Mg4Sc5Ni (P4/mmm), (110) surface, 9.0 Å film by r2SCAN meta-GGA -> density of states within about 0.2 eV of the Fermi energy 1.027 states/eV per atom, spin polarisation in the vicinity of the Fermi level 19.46 %, largest local magnetic moment (spin contribution) 0.499 μB
MoPt$_{3}$ (I4/mmm), (100) slab, film 7.7 angstroms in thickness by mBEEF -> density of states within about 0.2 eV of the Fermi energy 0.774 states/eV per atom
Mn2VS4 (C2/m), (110) surface, 9.2 Å film by HSE06 hybrid DFT -> density of states within about 0.2 eV of the Fermi energy 0.223 states/eV per atom, spin polarisation in the vicinity of the Fermi level 100 %, largest local magnetic moment (spin contribution) 4.351 μB
CaPd$_{2}$Sn, slab cut parallel to the (100) plane, ~8 Å thick, indexed on the ordered crystal's axes, outermost Sn replaced by Al by DFT (PBEsol) -> density of states within about 0.2 eV of the Fermi energy 0.471 states/eV per atom
Nb$_{3}$V$_{3}$Pt$_{2}$ (R32), (10$\bar{1}$0) slab, film 4.0 angstroms in thickness by vdW-DF -> density of states within about 0.2 eV of the Fermi energy 1.143 states/eV per atom
W$_{2}$MoGe$_{3}$Si$_{3}$ (I4mm), (110) slab, film 4.6 angstroms in thickness by r2SCAN meta-GGA -> density of states within about 0.2 eV of the Fermi energy 0.524 states/eV per atom
9R Li (R-3m), (0001) surface, 7.4 Å film by vdW-DF -> density of states within about 0.2 eV of the Fermi energy 0.526 states/eV per atom
Ta$_{5}$Mo (P4/mmm) by r2SCAN meta-GGA -> density of states within about 0.2 eV of the Fermi energy 1.101 states/eV per atom
TiNiCu$_{2}$, slab cut parallel to the (010) plane, ~8 Å thick, indexed on the ordered crystal's axes by HSE06 hybrid DFT -> density of states within about 0.2 eV of the Fermi energy 0.457 states/eV per atom
Ca$_{2}$MnBiO$_{6}$ (C2/m), (010) slab, film 8.3 angstroms in thickness by r²SCAN+rVV10 (remark: not the ground state) -> density of states within about 0.2 eV of the Fermi energy 0.132 states/eV per atom, spin polarisation in the vicinity of the Fermi level 99.99 %, largest local magnetic moment (spin contribution) 2.753 μB
V$_{8}$N (P4$_{2}$/mnm), (100) slab, film 12.9 angstroms in thickness by DFT (PBEsol) -> density of states within about 0.2 eV of the Fermi energy 1.085 states/eV per atom
Mg$_{3}$PdCu (Cmcm), (100) slab, film 4.5 angstroms in thickness by DFT (PBEsol) (remark: doubtful) -> density of states within about 0.2 eV of the Fermi energy 0.509 states/eV per atom
NiB (Cmcm) by r²SCAN+rVV10 -> density of states within about 0.2 eV of the Fermi energy 0.269 states/eV per atom, average v$_{F}$ 5.084 10⁵ m/s
CaAuGa (C2/m), (100) surface, 7.7 Å film by HSE06 hybrid DFT -> density of states within about 0.2 eV of the Fermi energy 0.493 states/eV per atom
SrGe, (001) film, about 10 Å thick by DFT (PBEsol) (remark: doubtful) -> density of states within about 0.2 eV of the Fermi energy 0.423 states/eV per atom
Ag$_{3}$Al$_{4}$ (R$\bar{3}$m) by TASK -> density of states within about 0.2 eV of the Fermi energy 0.271 states/eV per atom
MgY$_{2}$Se$_{3}$ (I4/mmm), (001) slab, film 8.6 angstroms in thickness by HSE06 hybrid DFT -> density of states within about 0.2 eV of the Fermi energy 0.489 states/eV per atom
Mg3Pd3Ga2 (Cmcm), (010) surface, 9.9 Å film by HSE12s -> density of states within about 0.2 eV of the Fermi energy 0.301 states/eV per atom
Ir2Pt (Cmcm) by HSE12s -> density of states within about 0.2 eV of the Fermi energy 0.840 states/eV per atom
tetragonal CeCu2Si2 (cerium copper silicide) (I4/mmm, #139), (100) slab, d_slab = 6.0 Å by HSE06 hybrid DFT (remark: doubtful: the average over energy may be far from the value at the Fermi level itself, and can even change the other way) -> density of states within about 0.2 eV of the Fermi energy 0.606 states/eV per atom
Ti$_{3}$Ni (Cmcm), (001) slab, film 8.2 angstroms in thickness by DFT (PBEsol) -> density of states within about 0.2 eV of the Fermi energy 1.479 states/eV per atom
SrAu2Sn2 (P4/nmm) by DFT (PBEsol) (remark: doubtful) -> density of states within about 0.2 eV of the Fermi energy 0.431 states/eV per atom
SrPdCuAsSb (P4/nmm), (100) slab, film 9.0 angstroms in thickness by DFT (PBEsol) (remark: doubtful) -> density of states within about 0.2 eV of the Fermi energy 0.380 states/eV per atom
IrNi2Sb6 (P-31m) by DFT (PBEsol) -> density of states within about 0.2 eV of the Fermi energy 0.312 states/eV per atom, Hill-averaged shear modulus G$_{H}$ 68.60 GPa, VRH-averaged elastic modulus E 170.5 GPa, single-crystal elastic constant C11 207.9 GPa, single-crystal elastic constant C12 73.05 GPa, single-crystal elastic constant C13 74.61 GPa
YPdGa (Pnma), (001) surface, 11.3 Å film by HSE06 hybrid DFT -> density of states within about 0.2 eV of the Fermi energy 0.516 states/eV per atom
Ru5Ni2 (R-3m), (11-20) surface, 6.6 Å film by HSE06 hybrid DFT -> density of states within about 0.2 eV of the Fermi energy 0.832 states/eV per atom
hafnium nitride (HfN) (P6$_{3}$/mmc), (10$\bar{1}$0) slab, film 8.1 angstroms in thickness by DFT (PBEsol) (remark: doubtful) -> density of states within about 0.2 eV of the Fermi energy 0.347 states/eV per atom
NpPd$_{3}$ (P6$_{3}$/mmc), (0001) slab, film 21.3 angstroms in thickness by DFT (PBEsol) -> density of states within about 0.2 eV of the Fermi energy 2.259 states/eV per atom, spin polarisation in the vicinity of the Fermi level 90.93 %, largest local magnetic moment (spin contribution) 3.445 μB
211 MAX phase Ta$_{2}$AlC, (10$\bar{1}$0) slab, film 13.3 angstroms in thickness by HSE06 hybrid DFT -> density of states within about 0.2 eV of the Fermi energy 0.339 states/eV per atom
CaNi4Sn6 (I-42m), (100) surface, 10.1 Å film by SOGGA -> density of states within about 0.2 eV of the Fermi energy 0.593 states/eV per atom
PtAgBi2 (P-3m1), (10-10) surface, 11.5 Å film by v2-sregTM -> density of states within about 0.2 eV of the Fermi energy 0.424 states/eV per atom
Sc$_{5}$Co$_{4}$Sn (P4/mmm), (110) slab, film 8.7 angstroms in thickness by HSE12s -> density of states within about 0.2 eV of the Fermi energy 0.444 states/eV per atom, spin polarisation in the vicinity of the Fermi level -16.34 %